Pd2B (Pnnm, no. 58), after r2SCAN structural relaxation, unit cell with c < a < b; LAK + Boltzmann transport with a constant mean free path (remark: not checked against measurements); transverse ordinary magnetoresistance Δρ/ρ_0 (three-axis mean, B × mean free path = 100 T·nm): 0.39 %; transverse ordinary magnetoresistance Δρ/ρ_0 (three-axis mean, B × mean free path = 1000 T·nm): 15 %; longitudinal orbital magnetoresistance Δρ/ρ at Bℓ = 100 T nm, averaged over three axes: 0.14 %; longitudinal orbital magnetoresistance Δρ/ρ at Bℓ = 1000 T nm, averaged over three axes: 6.5 %
YPtAs (P63/mmc, no. 194), r2SCAN-optimized geometry; LAK + Boltzmann transport with a constant mean free path (remark: not checked against measurements); transverse ordinary magnetoresistance Δρ/ρ_0 (three-axis mean, B × mean free path = 100 T·nm): 0.77 %; transverse ordinary magnetoresistance Δρ/ρ_0 (three-axis mean, B × mean free path = 1000 T·nm): 25 %; longitudinal orbital magnetoresistance Δρ/ρ at Bℓ = 100 T nm, averaged over three axes: 0.24 %; longitudinal orbital magnetoresistance Δρ/ρ at Bℓ = 1000 T nm, averaged over three axes: 6.3 %
parkerite-type Rh3Bi2S2, DFT structure at the r2SCAN level, a axis longest and c shortest; PBEsol + Boltzmann transport with a constant mean free path (remark: not checked against measurements); transverse ordinary magnetoresistance Δρ/ρ_0 (three-axis mean, B × mean free path = 100 T·nm): 1.2 %; transverse ordinary magnetoresistance Δρ/ρ_0 (three-axis mean, B × mean free path = 1000 T·nm): 43 %; longitudinal orbital magnetoresistance Δρ/ρ at Bℓ = 100 T nm, averaged over three axes: 0.46 %; longitudinal orbital magnetoresistance Δρ/ρ at Bℓ = 1000 T nm, averaged over three axes: 13 %
Pd5TlP (P4/mmm), r2SCAN structure; PBEsol + Boltzmann transport with a constant mean free path (remark: not checked against measurements); transverse ordinary magnetoresistance Δρ/ρ_0 (three-axis mean, B × mean free path = 100 T·nm): 1.1 %; transverse ordinary magnetoresistance Δρ/ρ_0 (three-axis mean, B × mean free path = 1000 T·nm): 40 %; longitudinal orbital magnetoresistance Δρ/ρ at Bℓ = 100 T nm, averaged over three axes: 0.25 %; longitudinal orbital magnetoresistance Δρ/ρ at Bℓ = 1000 T nm, averaged over three axes: 9.8 %
La3RuI3 (P21/m, no. 11), r2SCAN-relaxed structure, b < a < c; r2SCAN + Boltzmann transport with a constant mean free path (remark: not checked against measurements; without dispersion, so weakly bound layers or chains may lie too far apart; its Fermi surface is small, so slight doping could change this greatly; it has a gap, or nearly one, in some functional, so may be no metal); transverse ordinary magnetoresistance Δρ/ρ_0 (three-axis mean, B × mean free path = 100 T·nm): 7.0 %; transverse ordinary magnetoresistance Δρ/ρ_0 (three-axis mean, B × mean free path = 1000 T·nm): 140 %; longitudinal orbital magnetoresistance Δρ/ρ at Bℓ = 100 T nm, averaged over three axes: 4.3 %; longitudinal orbital magnetoresistance Δρ/ρ at Bℓ = 1000 T nm, averaged over three axes: 33 %
Lu3Ni6Si2 (Im-3m, no. 229), r2SCAN-optimized geometry; PBEsol + Boltzmann transport with a constant mean free path (remark: not checked against measurements); transverse ordinary magnetoresistance Δρ/ρ_0 (three-axis mean, B × mean free path = 100 T·nm): 5.9 %; transverse ordinary magnetoresistance Δρ/ρ_0 (three-axis mean, B × mean free path = 1000 T·nm): 130 %; longitudinal orbital magnetoresistance Δρ/ρ at Bℓ = 100 T nm, averaged over three axes: 1.9 %; longitudinal orbital magnetoresistance Δρ/ρ at Bℓ = 1000 T nm, averaged over three axes: 18 %
SrZnSi (P63/mmc, no. 194), r2SCAN-optimized geometry; LAK + Boltzmann transport with a constant mean free path (remark: not checked against measurements); transverse ordinary magnetoresistance Δρ/ρ_0 (three-axis mean, B × mean free path = 100 T·nm): 1.6 %; transverse ordinary magnetoresistance Δρ/ρ_0 (three-axis mean, B × mean free path = 1000 T·nm): 100 %; longitudinal orbital magnetoresistance Δρ/ρ at Bℓ = 100 T nm, averaged over three axes: 0.062 %; longitudinal orbital magnetoresistance Δρ/ρ at Bℓ = 1000 T nm, averaged over three axes: 1.8 %
Hf9Ni11 (I4/m, no. 87), r2SCAN-optimized geometry; PBEsol + Boltzmann transport with a constant mean free path (remark: not checked against measurements); transverse ordinary magnetoresistance Δρ/ρ_0 (three-axis mean, B × mean free path = 100 T·nm): 4.7 %; transverse ordinary magnetoresistance Δρ/ρ_0 (three-axis mean, B × mean free path = 1000 T·nm): 110 %; longitudinal orbital magnetoresistance Δρ/ρ at Bℓ = 100 T nm, averaged over three axes: 2.4 %; longitudinal orbital magnetoresistance Δρ/ρ at Bℓ = 1000 T nm, averaged over three axes: 35 %
SrPtSb (P-6m2, no. 187), r2SCAN-optimized geometry; r2SCAN+SOC + Boltzmann transport with a constant mean free path (remark: not checked against measurements; without dispersion, so weakly bound layers or chains may lie too far apart); transverse ordinary magnetoresistance Δρ/ρ_0 (three-axis mean, B × mean free path = 100 T·nm): 0.24 %; transverse ordinary magnetoresistance Δρ/ρ_0 (three-axis mean, B × mean free path = 1000 T·nm): 9.0 %; longitudinal orbital magnetoresistance Δρ/ρ at Bℓ = 100 T nm, averaged over three axes: 0.036 %; longitudinal orbital magnetoresistance Δρ/ρ at Bℓ = 1000 T nm, averaged over three axes: 2.1 %
CaGa4 (I4/mmm, no. 139), r2SCAN-optimized geometry; r2SCAN+SOC + Boltzmann transport with a constant mean free path (remark: not checked against measurements); transverse ordinary magnetoresistance Δρ/ρ_0 (three-axis mean, B × mean free path = 100 T·nm): 4.2 %; transverse ordinary magnetoresistance Δρ/ρ_0 (three-axis mean, B × mean free path = 1000 T·nm): 72 %; longitudinal orbital magnetoresistance Δρ/ρ at Bℓ = 100 T nm, averaged over three axes: 2.4 %; longitudinal orbital magnetoresistance Δρ/ρ at Bℓ = 1000 T nm, averaged over three axes: 31 %
BaMg2Si2 (I4/mmm, no. 139), r2SCAN-optimized geometry; r2SCAN + Boltzmann transport with a constant mean free path (remark: not checked against measurements); transverse ordinary magnetoresistance Δρ/ρ_0 (three-axis mean, B × mean free path = 100 T·nm): 3.3 %; transverse ordinary magnetoresistance Δρ/ρ_0 (three-axis mean, B × mean free path = 1000 T·nm): 120 %; longitudinal orbital magnetoresistance Δρ/ρ at Bℓ = 100 T nm, averaged over three axes: 1.2 %; longitudinal orbital magnetoresistance Δρ/ρ at Bℓ = 1000 T nm, averaged over three axes: 13 %
Sr7Au3 (P63mc, no. 186), r2SCAN-optimized geometry; HSE06 + Boltzmann transport with a constant mean free path (remark: not checked against measurements); transverse ordinary magnetoresistance Δρ/ρ_0 (three-axis mean, B × mean free path = 100 T·nm): 4.3 %; transverse ordinary magnetoresistance Δρ/ρ_0 (three-axis mean, B × mean free path = 1000 T·nm): 94 %; longitudinal orbital magnetoresistance Δρ/ρ at Bℓ = 100 T nm, averaged over three axes: 1.6 %; longitudinal orbital magnetoresistance Δρ/ρ at Bℓ = 1000 T nm, averaged over three axes: 23 %